Calculated properties

With rev-vdW-DF2, we obtain for surface-bound NH3 on the (321) facet of molybdenum (surface cell area 1.11 nm²) a ΔE_ads per adsorbate (mean, 0.9 nm^-2, negative = exothermic) of -1.19 eV, a ΔE_ads per adsorbate (mean, 3.6 nm^-2, negative = exothermic) of -1.01 eV, a ΔE_ads per adsorbate (mean, 5.4 nm^-2, negative = exothermic) of -0.91 eV and a ΔE_ads per adsorbate (mean, 7.2 nm^-2, negative = exothermic) of -0.77 eV.